Q: What does r2SCAN meta-GGA give for Zr$_4$RhCd in P4/mmm, No. 123?
A: The absorptive part of the interband relative permittivity at 0.5 eV is 53, the absorptive part of the interband relative permittivity at 0.75 eV is 38, the absorptive part of the interband relative permittivity at 1 eV is 40, the absorptive part of the interband relative permittivity at 1.25 eV is 34, the absorptive part of the interband relative permittivity at 1.5 eV is 26 and the absorptive part of the interband relative permittivity at 2 eV is 27.

Task: estimate the r2SCAN+rVV10 result for KLiPa$_2$Se$_5$ in I4/mcm, No. 140.
Answer: nearest-neighbour bond length d(Li–Se) 2.45 Å, nearest-neighbour bond length d(Pa–Se) 2.84 Å and nearest-neighbour bond length d(K–Se) 3.51 Å

Task: estimate the r2SCAN meta-GGA result for Ta$_7$Al$_6$ in R-3m, No. 166.
Answer: volume 17 Å³ per atom

Task: estimate the r2SCAN+U result for Sr$_3$Co$_2$RhO$_9$ in C2, No. 5.
Answer: single-crystal elastic constant C11 245 GPa, single-crystal elastic constant C12 102 GPa, single-crystal elastic constant C13 81.5 GPa, single-crystal elastic constant C22 246 GPa, single-crystal elastic constant C23 97.0 GPa and single-crystal elastic constant C33 248 GPa

Q: What does r2SCAN meta-GGA give for RuTaO4 in I41md?
A: The absorptive part of the interband relative permittivity at 0.5 eV is 9.9, the absorptive part of the interband relative permittivity at 0.75 eV is 8.1, the absorptive part of the interband relative permittivity at 1 eV is 10, the absorptive part of the interband relative permittivity at 1.25 eV is 4.6, the absorptive part of the interband relative permittivity at 1.5 eV is 1.3 and the absorptive part of the interband relative permittivity at 2 eV is 0.66.

Task: estimate the r2SCAN meta-GGA result for Ca3Ni2Zn3 in Pnma.
Answer: Ca 3d projected DOS at the Fermi level (states/eV per Ca atom) 0.39, Ni 3d projected DOS at the Fermi level (states/eV per Ni atom) 0.38 and Zn 3d projected DOS at the Fermi level (states/eV per Zn atom) 0.006

Task: estimate the r2SCAN meta-GGA result for KBiZn$_4$O$_7$ in P6$_3$mc, No. 186.
Answer: enthalpy of formation -1.5 eV atom⁻¹

Q: What does r2SCAN+rVV10 give for Bi2Ge2Se5 in P-3m1?
A: The number of electrons in occupied 4p states per Se atom is 4.4 and the Se 4p-band center vs. VBM (occupied states) is -2.84 eV.

Q: What does HSE06 hybrid DFT give for PbInTiI$_6$ in P1, No. 1?
A: The magnitude of the largest Ti magnetic moment within atomic spheres is 0.93 μB.

Q: What does r2SCAN meta-GGA give for BaNi5Sn2 in Immm?
A: The net magnetization is 0.0 μ_B/atom.

Task: estimate the r2SCAN meta-GGA result for SrPt$_2$O$_4$ in I4$_1$/a, No. 88.
Answer: electric field gradient (EFG) V$_{zz}$ at strontium nuclei 4.26 ×10²¹ V/m², EFG asymmetry parameter η at the Sr site 0.00, Sr quadrupolar coupling constant C$_Q$ (absolute value) 31.4 MHz, Sr NQR frequency ν$_{NQR}$ (highest line) 5.24 MHz, electric field gradient (EFG) V$_{zz}$ at oxygen nuclei 8.55 ×10²¹ V/m² and EFG asymmetry parameter η at the O site 0.61

Task: estimate the r2SCAN+rVV10 result for LaPTe in Pnma, No. 62.
Answer: m$_e$*[100] 0.50 m0, electron effective mass m$_e$* along the b direction 0.73 m0 and m$_e$*[001] 16 m0